Simulation summary

We ran r2SCAN+rVV10 on the removal of one surface atom as H2O(g) on HCl-adsorbed bixbyite In2O3(111) (10.1 HCl/nm², initially bare) (surface area of 1.78 nm² per cell) (remark: not checked against measurements; a rebuilt layer, which a real surface needn't reach; an upper bound) and found that its ΔE_removal at the most favorable site found, with any ligands drawn from the surface is 0.42 eV. We ran optB88-vdW//r2SCAN+rVV10 on tetraisopropoxohafnium adsorbed on amorphous TiO2 with 4.1×10¹⁴ OH/cm² (A = 1.46 nm² per cell) (remark: not checked against measurements; one patch of a glass that a learned potential made) and found that its molecular adsorption energy (negative if bound) is -3.02 eV. When NbI5 on Si-terminated NbSi2(10-12) is calculated with detailed balance with unit sticking on RPBE//rev-vdW-DF2 (remark: the same calculation in rev-vdW-DF2 missed its lab check on binding energies; some starts fell apart, so it may be short-lived), the log10 k_des(200 °C) in s⁻¹ is 2.8, the log10 k_des(300 °C) in s⁻¹ is 5.4 and the log10 k_des(400 °C) in s⁻¹ is 7.2. When the reaction MoCl5 → MoCl4* + Cl* at a full inhibitor layer of tris(dimethylamino)(methyl)silane (bound by SiMe(NMe2)3 → SiC5H15N2* + C2H6N*; 1.3 per nm²), less one molecule per cell, on clean W(110) (cell footprint 1.48 nm², gas pressure set to 10 Pa) is calculated with transition-state theory on optB88-vdW//r2SCAN+rVV10 (remark: not checked against measurements; other bonds change too; with estimated vibrations), the log k_b (base 10, backward reaction, s⁻¹) at 400 °C is 7.6. We ran r2SCAN ΔSCF on r2SCAN+rVV10 geometries on an N atom (bonded to 2 C and Si, and to Zr of the surface) of intact adsorbed SiMe3(NMe2) on hydroxylated monoclinic ZrO2(-111) surface (4.5 bridging OH/nm²) (θ = 0.75 nm⁻²) (remark: its lab check passed, but had no case like this; a bond of the surface opens) and found that its N 1s XPS peak position on a binding-energy scale zeroed at the adsorbate-free surface's vacuum level and calibrated with one measured line is 403.55 eV. When the reaction cyclo[C(CH2CH3)(O)CHCHCHCH]* → (EtCp)* + O* on Rh(211) is calculated with r2SCAN+rVV10//rev-vdW-DF2 (remark: the same calculation in rev-vdW-DF2 missed its lab check; the slab's lower magnetic state isn't used), the activation barrier relative to the adsorbed reactant is 0.40 eV. We ran DFT-r2SCAN on an O atom (neighbours Ga at 1.85 Å (which has 3 O), Ga at 1.86 Å (4 O), Zn at 2.01 Å (4 O); 3.22 Å from the defect) at an O vacancy holding one H (charge 0; as H on metal; the missing O was bonded to 1 Ga and 2 Zn; nearest metals Ga at 1.8 Å, Zn at 1.9 Å, Zn at 2.1 Å, Zn at 3.2 Å and Zn at 3.2 Å) in amorphous mixed oxide of indium, gallium and zinc in the atomic proportions 1:1:4 (remark: not checked against measurements; a learned potential made the glass; this form is never the stable one in HSE06) and found that its ¹⁷O a_iso is -44.9 MHz, its ¹⁷O hyperfine tensor eigenvalue closest to zero is -30.2 MHz, its ¹⁷O hyperfine tensor eigenvalue of second-largest magnitude is -30.4 MHz and its oxygen-17 principal hyperfine parameter A of largest magnitude is -74.0 MHz. We ran PBE0-D3(BJ) on the gas-phase reaction InMe3(NMe3) → InMe3 + NMe3 (remark: this method missed its lab check) and found that its DH_298 (bond dissociation enthalpy) is 75.2 kJ/mol and its entropy of reaction, ΔS_rxn (T = 298 K, P = 1 bar) is 166 J/(mol K). When bond cleavage in Ta(NH2)I3* yielding Ta(NH2)I2* + I* on ε-TaN(10-11) terminated by N atoms is calculated with rev-vdW-DF2 (remark: this method puts whole depositions too far uphill), the surface reaction energy ΔE, each adsorbate in its own cell is -0.50 eV. We ran HSE06 on r2SCAN geometries on the intrinsic stacking fault on (111) in SiC (F-43m) (under 3% compressive strain along the plane's normal, counting the work against that constant stress) and found that its potential energy offset for electrons across the fault, cation-face side minus anion-face side is 0.342 eV. When gaseous Ru(CO)2(NH3) (name: amminedicarbonylruthenium) is calculated with ωB97M-V//ωB97X-D3(BJ), the energy change of the cation on relaxation from the neutral geometry is -0.25 eV and the ΔE for anion relaxation from the neutral equilibrium structure is -0.09 eV. We ran vdW-DF2 on Sn(NMe2)4 adsorbed on bare Cu(111) (coverage 0.67 × 10¹⁴ cm⁻², molecular state) (remark: partly dissociated, with a bond stretched by over 18%; at best metastable, as a reacted form is lower in r2SCAN+rVV10) and found that its shortest adsorbate–surface N–Cu distance is 2.09 Å. We ran DFT-r2SCAN on the Frank partial of interstitial type in AlAs (F-43m) (Burgers vector 1/3⟨111⟩, line along ⟨110⟩, fault plane (111), lowest core structure found, dipole array with cores 19 Å apart) (remark: the same calculation in HSE06 missed its lab check; the cell has little or no gap, so it may not be converged) and found that its highest occupied electronic state of the two cores, referenced to the bulk valence band edge (bulk E_g = 1.81 eV) is 1.01 eV and its lowest unoccupied state above the bulk valence band maximum, over both dislocation cores, for a bulk band gap of 1.81 eV is 1.03 eV. When vanadium (V, which isn't a vacancy) on Ga's site in InGaZnO4 (P2/m) (Ga and Zn ordered in rows, charge +1, spin 1/2, about Cs symmetry, nucleus: V with 5 O at 1.71 to 2.12 Å, part of the defect and with the most spin) is calculated with DFT-HSE06 (remark: not checked against measurements), the ⁵¹V quadrupolar coupling constant is -8.33 MHz and the EFG asymmetry parameter η is 0.04. When the reaction [C2H3O2]* + Hf(NMe2)4 → NMe2* + [C2H3O2]Hf(NMe2)3 (Hf(NMe2)4 = tetrakis(dimethylamido)hafnium) at a full inhibitor layer of acetic acid (bound by AcOH + OH* → C2H3O2* + H2O; 0.7 per nm²) on methylated a-SiO2 (SiOCH model) with 2.8 Si-CH3 and 1.4 OH per nm² (A = 1.45 nm² per cell) is calculated with optB88-vdW//r2SCAN+rVV10 (remark: not checked against measurements; one patch of a glass that a learned potential made; the by-product is still bonded; the slab may have a lower form), the ΔE_rxn from separated reactants to the byproduct-bound intermediate is -0.80 eV. We ran rev-vdW-DF2 on SiOH adsorbed on the Si-terminated (10-11) surface of hexagonal MoSi2 and found that its net atoms-in-molecules (AIM) charge of the adsorbate is 0.05 e, its ΔΦ (after minus before adsorption) at one adsorbate per 1.07 nm² is -0.21 eV and its highest adsorbate normal-mode frequency (harmonic approximation) is 3677 cm-1. When the gas-phase reaction P(OtBu)3 → P(OH)(OtBu)2 + Me2C=CH2 is calculated with ωB97M-V//PBE0-D3(BJ) (remark: not checked against measurements), the ΔrH(298 K) is 59.4 kJ/mol, the ΔG_rxn at 298 K and 1 bar is 1 kJ/mol, the ΔG_rxn at 500 K and 1 bar is -41 kJ/mol and the ΔG_rxn at 700 K and 1 bar is -82 kJ/mol. When the band of the antisymmetric Si-H stretch of SiH3 bonded to Ge (2 modes per cell) at the reacting site after the step SiH4(g) → SiH3* + H* (at the two atoms of one dimer (bare Ge and bare Ge)) on Si(001)-2×1 with all other surface sites capped by H (in-plane cell area of 2.4 nm²) is calculated with rev-vdW-DF2 (remark: not checked against measurements; the product may have lower forms), the I_IR per cell (E ⊥ surface) is 6.1 km/mol. We ran ωB97M-V//ωB97X-D3(BJ) on the gas-phase dissociation TiF4(NHMe2)⁺ (in loosely held pieces) → TiF4⁺ + HNMe2 (remark: not checked against measurements) and found that its 0 K dissociation energy is 6.52 eV. When layered hexagonal GaN co-doped with 25 cat% Mg and 25 cat% Ti, held flat (0 GPa, Ga24Mg12Ti12N48 quasirandom supercell, single configuration) is calculated with r2SCAN+rVV10, the effective coordination number of Ga is 4.2, the mean interatomic distance from Ga to its bonded neighbors is 1.995 Å, the effective coordination number of Mg is 4.7, the mean interatomic distance from Mg to its bonded neighbors is 2.113 Å, the effective coordination number of Ti is 4.3 and the mean interatomic distance from Ti to its bonded neighbors is 1.975 Å. We ran PBE0-D3(BJ)//ωB97X-D3(BJ) on the gas-phase proton-transfer reaction SiH4 + HI → SiH3I + H2 and found that its reaction enthalpy ΔH_r (298 K) is -65.4 kJ/mol. We ran rev-vdW-DF2 on an atomic Ti adlayer on Si-terminated TiSi(210) (b < c < a) (in-plane cell area 0.97 nm²) and found that its surface work function at 1.0 adsorbates/nm² is 3.89 eV, its mean net charge per adsorbate from Bader analysis, coverage 1.0 per nm² is 0.67 e, its surface work function at 16.4 adsorbates/nm² is 3.77 eV and its mean net charge per adsorbate from Bader analysis, coverage 16.4 per nm² is 0.21 e. When electron attachment to an isolated CHF2OCH3 molecule with dissociation into neutral CHF2O and the CH3⁻ anion (parent molecule: difluoromethyl methyl ether) is calculated with r2SCAN-D4//ωB97X-D3(BJ) (remark: not checked against measurements), the thermochemical threshold at 0 K is 3.67 eV. When an In atom (bonded to 4 O; to 5 O without the defect; 2.31 Å from the defect) at an O vacancy (charge +2; the missing O was bonded to 4 In; nearest metals In at 2.1 Å, In at 2.3 Å, In at 2.3 Å, In at 2.6 Å and Zn at 3.0 Å) in amorphous In-Zn-O with In:Zn = 1:1 is calculated with DFT-r2SCAN (remark: such values missed their lab check, which had only other elements; a learned potential made the glass; the sign means little, as η is near 1), the ¹¹⁵In quadrupole coupling C_Q (eQV_zz/h) is 96 MHz and the EFG asymmetry parameter η is 0.91. When the gas-phase reaction YCl2(hmds) → YCl2 + hmds (hmds: bis(trimethylsilyl)amido) is calculated with ωB97M(2)//PBE0-D3(BJ) (remark: not checked against measurements), the DH_298 (bond dissociation enthalpy) is 501.6 kJ/mol. When adsorbed atomic S on the (111) surface of Ni (Fm-3m) (unreconstructed, with the A step (close-packed, with a square microfacet), on the vicinal (557) surface with terraces 12.0 Å wide, one S per 7.3 Å of step, with S at the step, bonded to 2 Ni of the step's foot, 2 Ni of the step's edge and 1 Ni of the terrace) is calculated with DFT-PBEsol, the vertical distance above the unrelaxed step edge is -0.24 Å, the lateral offset from the unrelaxed step edge toward the lower terrace is 1.80 Å and the nearest S–Ni separation is 2.19 Å. We ran rev-vdW-DF2 on the splitting of Al(CH3)ClF* into AlClF* and CH3* on the Al3Ti(110) surface with aluminum as the outermost layer (remark: this method puts whole depositions too far uphill) and found that its surface reaction energy ΔE, each adsorbate in its own cell is 0.45 eV. We ran RPBE on the Σ3 (112)[1-10] symmetric tilt grain boundary in rock-salt TiN (remark: not checked against measurements) and found that its work of separation (W_sep) is 2.38 J/m2. We ran r2SCAN+rVV10 with HSE06 band edges on a K_Mo center in 2H-molybdenum(IV) sulfide (P6_3/mmc, #194) (under the most favourable growth conditions for the dopant, Δμ_K = -2.29 eV and Δμ_Mo = -2.79 eV relative to the elemental phases) (remark: a lower state may be missing; not checked against measurements) and found that its defect formation energy ΔH_D,q (q = -3, E_F = E_V) is 9.35 eV. We ran rev-vdW-DF2 on subsurface interstitial N under the Mo(110) surface (the most weakly bound atom of an adsorbed layer of 5.3 N atoms/nm² (3 per cell), with the others left on the surface, most stable site 2.15 to 4.3 Å deep) and found that its largest shift in a host atom's position caused by all nitrogen atoms in the cell is 0.68 Å and its total host strain energy E_strain from all N atoms in the cell is 2.50 eV. We ran PBEsol + Boltzmann transport with a constant mean free path on Al1 N1 Ti3 (Pm-3m, #221) (structure optimized with r2SCAN) (remark: the same calculation in r2SCAN missed its lab check; the lattice has imaginary phonons at 295 K in one or more functionals) and found that its apparent carrier concentration from the magnitude of the mean Hall coefficient at 295 K is 1.35 ×10²² cm⁻³ and its μ_H/λ at 295 K (mean free path λ in nm) is 2.13 cm² V⁻¹ s⁻¹. When La-doped wurtzite GaN with La on 8.33% of cation sites ((0001) film, +1% biaxial strain, one Ga44La4N48 SQS) is calculated with DFT-PBEsol (remark: not checked against measurements), the κ_⊥ (static, perpendicular to c, fixed strain) is 12.09 and the ε_∥(0) for E ∥ c at fixed strain is 13.40.